Computed values

At the PBEsol on HSE06 geometries level, Nb on Zr's site next to Sr on Zr's site in monoclinic ZrO2 (P21/c) (charge -2, spin 1/2, about C1 symmetry, nucleus: Nb with 7 O at 1.94 to 2.29 Å, part of the defect and with the most spin) (remark: not checked against measurements) shows a quadrupole coupling eQVzz/h of ⁹³Nb of -96.1 MHz.

At the r2SCAN on HSE06 geometries level, the Nb_{Hf}–Sc_{Hf} center in monoclinic hafnium oxide (P2₁/c, no. 14) (charge +1, spin 1/2, about C1 symmetry, nucleus: Nb with 7 O at 1.88 to 2.28 Å, part of the defect, 4.27 Å from the atom with the most spin) (remark: not checked against measurements) shows a quadrupole coupling eQVzz/h of ⁹³Nb of -54.2 MHz.